1. cubic PbTiO3 (Pm-3m): RPBE calculated band gap 1.5 eV